First-principles data

aminated monoclinic HfO2(001) (bridging NH2: 3.8 nm⁻², bridging OH: 3.8 nm⁻²), surface Hf atom (bonded to 5 O and N, and to O of the adsorbate; 1.1 Å below the adsorbate-free surface's top heavy atom) beside intact adsorbed O3, coverage 0.95 per nm² by HSE06 ΔSCF on r2SCAN+rVV10 geometries (remark: its lab check passed, but had no case like this; the surface is metastable, as it has a lower form; its calibration, in a metal, may not carry over; at best metastable, as a reacted form is lower; a bond of the surface opens; less sure for a transition metal in a compound) => core-level Hf 4f7/2 binding energy (from the vacuum level of the adsorbate-free surface, calibrated to one measured line) 20.55 eV